DFT results

## orthorhombic Cr1 O4 Ti1 (Cmmm)
r2SCAN+U results
maximum local magnetic moment: 1.94 μB
magnetisation μ_0M: 0.39 T
magnitude of the spin polarization at the Fermi level: 100 %
energy advantage of parallel spin alignment over the best alternative arrangement: 28 meV per magnetic atom

## Be2ScF7 (Pa-3)
PBE0 results
formation energy per atom: -3.73 eV atom⁻¹

## Pa2CoP2 (P63/mmc)
r2SCAN results
calculated density: 10.40 g cm⁻³
formation energy with respect to competing phases: -9 meV per atom
cohesive energy: 6.10 eV atom⁻¹
density of states at the Fermi level: 0.92 per eV per atom

## Ti3ZnGa3Al3 (Amm2)
r2SCAN results
rigidity modulus: 79 GPa
elastic modulus: 194 GPa

## rhombohedral Mn2O3 (manganese(III) oxide) (R-3)
r2SCAN results
calculated density: 5.23 g cm⁻³
cohesive energy: 5.06 eV atom⁻¹
experiment: Mn2O3 (bixbyite, Tl2O3 type, Ia-3): density = 5.032 g/cm³ (298 K, X-ray density); Mn2O3 (phase not stated): cohesive energy = 2267.9 kJ/mol (298 K)

## monoclinic ordered Hf0.25Ti0.75Ni (Pm)
r2SCAN results
calculated density: 8.16 g cm⁻³
formation energy with respect to competing phases: 13 meV per atom
cohesive energy: 5.29 eV atom⁻¹
density of states at the Fermi level: 0.57 per eV per atom

## monoclinic WO3 (tungsten trioxide) (P21/c)
r2SCAN results
calculated density: 7.25 g cm⁻³
formation energy with respect to competing phases: -49 meV per atom
cohesive energy: 6.44 eV atom⁻¹
experiment: WO3 (triclinic, P-1): density = 7.16 g/cm³, cohesive energy = 6.3084 eV per atom (0 K)

## monoclinic B2 O5 Zn2 (C2), no spin
r2SCAN results
calculated density: 3.22 g cm⁻³
cohesive energy: 5.36 eV atom⁻¹